Simulation summary

transition-state theory on optB88-vdW//r²SCAN+rVV10 predicts that the reaction [C4H9S]* + Ru(tmm)(CO)3 → [C4H9S]Ru(tmm)(CO)2* + CO (Ru(tmm)(CO)3 = tricarbonyl(trimethylenemethane)ruthenium) at a full inhibitor layer of butanethiol (bound by BuSH → C4H9S* + ½ H2; 6.1 per nm²), less one molecule per cell, on bare Cu(111) surface (in-plane cell area 1.48 nm², pressure of the gas 10 Pa) (remark: not checked against measurements; a higher saddle may lie on the way; from a constrained structure, not a true saddle; with estimated vibrations) has a log10 of the net rate per site in s⁻¹, ignoring competing reactions (150 °C) of -27.5, a log10 of the net rate per site in s⁻¹, ignoring competing reactions (250 °C) of -22.4 and a log10 of the net rate per site in s⁻¹, ignoring competing reactions (350 °C) of -19.0.

optB88-vdW//r²SCAN+rVV10 gives the reaction F* + MoOCl4 → Cl* + MoOFCl3 on amorphous HfO₂ slab terminated by 6.7 F per nm² (A = 1.19 nm² per cell) (remark: not checked against measurements; one patch of a glass that a learned potential made; the slab has a lower form) a reaction energy (from the separated reactants to the adsorbed products) of -1.30 eV, a reaction energy (from the separated reactants to the separated products) of 0.16 eV and a desorption energy of the gaseous product of 1.46 eV.

transition-state theory on r²SCAN+rVV10 gives tetrakis(dimethylamido)hafnium adsorbed on a full inhibitor layer of (dimethylamino)trimethylsilane (bound by SiMe3(NMe2) → SiC5H14N* + ½ H2; 2.0 per nm²) on bare Rh(111) surface (A = 0.99 nm² per cell) (remark: not checked against measurements; r2SCAN+rVV10's magnetism here may be an artefact; with estimated vibrations) a Arrhenius activation energy of molecular desorption (250 °C) of 0.91 eV, a log10 of the prefactor of molecular desorption in s⁻¹ (250 °C) of 19.1, a log10 of the rate constant of molecular desorption in s⁻¹ (150 °C) of 8.2, a log10 of the rate constant of molecular desorption in s⁻¹ (250 °C) of 10.3 and a log10 of the rate constant of molecular desorption in s⁻¹ (350 °C) of 11.7.

transition-state theory on r²SCAN+rVV10 gives H2 adsorbed on Si(100)-(2×1), with one H on each dimer atom, carrying the product of Si-H* + Ru(EtCp)(dmpd) → Si-Ru(EtCp)* + Hdmpd (A = 1.18 nm² per cell) (remark: not checked against measurements; the reference surface relaxed to a lower form) a Arrhenius activation energy of molecular desorption (250 °C) of 0.16 eV, a log10 of the prefactor of molecular desorption in s⁻¹ (250 °C) of 11.8, a log10 of the rate constant of molecular desorption in s⁻¹ (150 °C) of 9.8, a log10 of the rate constant of molecular desorption in s⁻¹ (250 °C) of 10.2, a log10 of the rate constant of molecular desorption in s⁻¹ (350 °C) of 10.5 and a log10 of the rate constant of molecular desorption in s⁻¹ (450 °C) of 10.6.

transition-state theory on rev-vdW-DF2//r²SCAN+rVV10 predicts that the reaction MoCl5 → MoCl4* + Cl* at a full inhibitor layer of pinacolborane (bound by HBpin → BC6H12O2* + ½ H2; 2.7 per nm²) on bare W(110) surface (in-plane cell area 1.48 nm², pressure of the gas 10 Pa) (remark: not checked against measurements; each molecule is taken to wait as the bound ion; from a constrained structure, not a true saddle; its electronic state is in doubt; the adsorbed precursor is ionized, so this holds only at about one per cell; the inhibitors move aside, over an unknown barrier; the rate leaves out the wait in a deeper state, so may be far too fast; the top may be a constrained point on the way into the layer; with estimated vibrations) has a log10 of the net rate per site in s⁻¹, ignoring competing reactions (250 °C) of -0.5, a log10 of the net rate per site in s⁻¹, ignoring competing reactions (400 °C) of 1.9 and a log10 of the net rate per site in s⁻¹, ignoring competing reactions (550 °C) of 1.5.

r²SCAN+rVV10 predicts that the reaction Mo(CO)6 → Mo(CO)5* + CO* at a full inhibitor layer of 1,3-dimethylimidazol-2-ylidene (bound by IMe → C5H7N2* + ½ H2; 3.4 per nm²), less one molecule per cell, on pristine (100) surface of TiN (A = 1.78 nm² per cell) (remark: not checked against measurements; from a constrained structure, not a true saddle) has a transition-state energy (relative to the separated reactants) of -0.39 eV, an activation barrier (from the adsorbed state) of 0.69 eV and a shift of the transition-state energy by the inhibitor (inhibited less uninhibited surface, each at its best site) of 0.70 eV.

transition-state theory on r²SCAN+rVV10 gives the reaction AlEt3 → AlEt2* + Et* (AlEt3 = triethylaluminium) at a full inhibitor layer of butanethiol (bound by BuSH → C4H9S* + ½ H2; 5.7 per nm²), less one molecule per cell, on bare Ru(0001) (1.57 nm² cell, gas at 10 Pa) (remark: not checked against measurements; from a constrained structure, not a true saddle; the top may be a constrained point on the way into the layer; with estimated vibrations) a Arrhenius activation energy of the reaction from the adsorbed state (250 °C) of 0.47 eV, a log10 of the prefactor of the reaction from the adsorbed state in s⁻¹ (250 °C) of 11.1, a log10 of the rate constant of the reaction from the adsorbed state in s⁻¹ (250 °C) of 6.5, a log10 of the reverse rate constant in s⁻¹ (250 °C) of 6.6 and a log10 of the forward rate per site in s⁻¹, ignoring the reverse reaction (250 °C) of -2.3.

rev-vdW-DF2//r²SCAN+rVV10 predicts that the reaction HfCl4 → HfCl3* + Cl* (opening one of the surface's Si-O bonds) on (101)-oriented α-cristobalite SiO₂ capped with 4.9 OCH₃ per nm² of surface (A = 1.63 nm² per cell) (remark: not checked against measurements) has a reaction energy (from the separated reactants to the adsorbed products) of 0.75 eV.